Within r2SCAN+D3(BJ), CI4 [I-42m] is found to have a computed direct band gap of 1.100 eV.

Within PET-OMAD-S (machine-learned potential), Zr5Zn2C3 [R-3m] is found to have an average volume per atom of 15.8 Å³/atom.

PuOI [P4/nmm] was studied in PBEsol+SOC, where its maximum site-projected spin moment equals 4.648 μ_B and its largest absolute orbital contribution to an atom's magnetic moment equals 3.125 μ_B.

Al5GaN5As [P1] (+2.4% biaxial strain in the (001) plane) was studied in hybrid DFT (HSE06), where its electron effective mass m* equals 0.25 m₀.

FeNi2Te4 [C2/m] was studied in DFT (r2SCAN) (remark: doubtful: it includes the strain energy of another functional's geometry), where its ΔE_f equals -0.09 eV per atom.

Ag2HfSO6 [Fm-3m] was studied in DFT (LDA) (remark: doubtful: it includes the strain energy of another functional's geometry), where its ΔE_f equals -1.51 eV per atom.

CaPt2AlSn [P4/nmm] was studied in MS-B86bl, where its average volume per atom equals 20.5 Å³/atom.

Within DFT (r2SCAN), Be2Zn3Se2Te3 [R3m] is found to have an average volume per atom of 24.0 Å³/atom.

Ti4Ir2Si3Ge [Amm2] was studied in WC, where its mean density of states in a window of roughly ±0.2 eV centred on E_F equals 0.545 states/eV per atom.

Within DFT (LDA), C18H10F3NO6S4 [P-1] is found to have an electron effective mass m* of 6.99 m₀.

Within PET-OMAD-S (machine-learned potential), ZrCd2 [I41/amd] (-1.5% biaxial strain in the (001) plane) is found to have a ΔE vs. the undeformed cell of 3.308 meV per atom and a ⟨σ_∥⟩ (tension positive) of -1.822 GPa.

Within MACE-MPA-0 (machine-learned potential), Y3ScGa4O12 [Pm] is found to have a compression modulus of 179 GPa.

Zn2OCl2 [Fddd] (+1.5% axial strain along [001] at fixed cross-section) was studied in DFT (PBEsol), where its ΔE vs. the undeformed cell equals 1.554 meV per atom and its applied uniaxial stress (σ > 0 for tension) equals 2.124 GPa.

Within GFN1-xTB (tight binding), molybdenum diselenide (MoSe2) [C2/m] (at a pressure of 1.5 GPa) (remark: doubtful: it relaxed to a cell whose proportions differ from the given one's by over 8%) is found to have an average volume per atom of 19.6 Å³/atom.

Within DFT (r2SCAN), VMoF6 [R-3] is found to have an average volume per atom of 13.1 Å³/atom.

Within DFT (PBEsol), BaTiSe3 [P63/mmc] (-2% uniaxial strain along [0001]) is found to have a ΔE vs. the undeformed cell of 2.905 meV per atom and an applied uniaxial stress (σ > 0 for tension) of -1.874 GPa.

Within rSCAN, Hf4AlC2Se [P-6m2] is found to have a mean density of states in a window of roughly ±0.2 eV centred on E_F of 0.181 states/eV per atom.

Within DFT (PBEsol), Fe7Rh3PdNi3 [P4mm] is found to have a total magnetic moment per atom of 1.49 Bohr magnetons per atom.

Ga5Al3N7As [P3m1] was studied in DFT (r2SCAN), where its mean density of states in a window of roughly ±0.4 eV centred on E_F equals 0.077 states/eV per atom.

Within SG4, β-MoGe2 [I4/mmm] (-1.2% biaxial strain in the (100) plane) is found to have a mean density of states in a window of roughly ±0.2 eV centred on E_F of 0.209 states/eV per atom, an average band velocity magnitude at E_F of 4.084 10⁵ m/s, a ΔE vs. the undeformed cell of 5.511 meV per atom and a ⟨σ_∥⟩ (tension positive) of -4.921 GPa.

C6H3F5O3Se [P-1] (at 1 GPa) was studied in rVV10, where its lowest zone-center optical phonon frequency (negative if imaginary) equals 21.04 cm-1.

Within SevenNet-l3i5 (machine-learned potential), PbTaNO2 [P4mm] is found to have a lowest zone-center optical phonon frequency (negative if imaginary) of -62.34 cm-1.

Within DFT (r2SCAN), La4RuNi3 [Pmm2] (remark: doubtful: it relaxed to a cell whose proportions differ from the given one's by over 8%) is found to have a lowest zone-center optical phonon frequency (negative if imaginary) of 30.81 cm-1.

C2H3AgClN [P2_1/m] was studied in DD-PBE0, where its computed electronic band gap equals 5.49 eV.

Within DFT (PBEsol), Ba4Ga [I4/m] is found to have a lowest zone-center optical phonon frequency (negative if imaginary) of 47.00 cm-1.

Within PBE+U, Cs2CrO3 [Cmce] is found to have an average volume per atom of 23.0 Å³/atom.

Within r2SCAN+D3(BJ), HfZrVSe6 [R3] is found to have a ΔE_f of -1.28 eV per atom.

EuRh2 [Fd-3m] was studied in DFT (r2SCAN), where its mean density of states in a window of roughly ±0.2 eV centred on E_F equals 2.271 states/eV per atom, its spin polarization near E_F equals 78.00 % and its maximum site-projected spin moment equals 6.426 μ_B.

Within hybrid DFT (HSE06), MgZnGe [P6_3/mmc] is found to have a compression modulus of 55 GPa.

Within PET-MAD-S 1.6 (machine-learned potential), Sr2TaO4 [I4/mmm] (uniaxially strained by -1.5% along [100]) is found to have an average volume per atom of 14.4 Å³/atom.

CaIn2Te4 [I422] was studied in DFT (r2SCAN), where its average volume per atom equals 34.7 Å³/atom.

C9H9ClO3 [P2_1] was studied in DFT (r2SCAN), where its hole effective mass m_h* harmonically averaged over directions equals 2.706 m₀.